First-principles data

Compound	Space group	Method	Wavelength (dip in reflectance) [nm]	Reflectance (dip in reflectance) [%]
Nb2NiRh2	C2/m	r2SCAN meta-GGA	430	58
SrY2Ga6	P6/mmm	r2SCAN meta-GGA	450	38
neodymium diselenide	P4/nmm	r2SCAN meta-GGA	510	16
PdGaSb	P42/mmc	r2SCAN meta-GGA	520	58
Fe9Rh7	Pm-3m	r2SCAN meta-GGA	720	52
BaMgIn2	R-3m	r2SCAN meta-GGA	560	48
TaV6Mo5	Cmmm	r2SCAN meta-GGA	420	55
Ni2Cu3Zn3	Pmmm	r2SCAN meta-GGA	720	56
YIrSn	P-62m	r2SCAN meta-GGA	630	41
NbNi4Cu	F-43m	r2SCAN meta-GGA	550	55
C15 ytterbium dialuminide	-	r2SCAN meta-GGA	580	53
EuMnBi2	I4/mmm	r2SCAN+rVV10	560	39
TiPt2Zn	Pmmn	r2SCAN meta-GGA	390	50
Y4CoIn3	P4/mmm	r2SCAN meta-GGA	580	49
Sc3Rh4Sn	R-3m	r2SCAN meta-GGA	420	33
RuPtGaAl	F-43m	r2SCAN meta-GGA	530	43
K2Sc2Bi2S	I4/mmm	r2SCAN+rVV10	710	33
MgNiPdAl	F-43m	r2SCAN meta-GGA	410	40
LaCuI	P-3m1	r2SCAN+rVV10	580	16
NbFeRuIr	Pmmm	r2SCAN meta-GGA	720	56
Nb5Mo4	I4/mmm	r2SCAN meta-GGA	550	58
Y2Zn3Si	Pmm2	r2SCAN meta-GGA	420	31
Y6P2TeSe3	C2/m	r2SCAN meta-GGA	540	11
Sm2Te5	Cmcm	r2SCAN+rVV10	530	24
Sc2MnAlC	P4/mmm	r2SCAN meta-GGA	500	44
ScPd6Al	P4/mmm	r2SCAN meta-GGA	740	52
Pt6Zn8Ga	R-3	r2SCAN meta-GGA	530	54
CoBe5	F-43m	r2SCAN meta-GGA	440	42
Ca4LaZn5	P4/mmm	r2SCAN meta-GGA	620	55
BiSc4Te3	Cmmm	r2SCAN+rVV10	570	28
SrBi2F11	Ibam	r2SCAN meta-GGA	720	2
CaIrGe2Si	I4mm	r2SCAN meta-GGA	430	45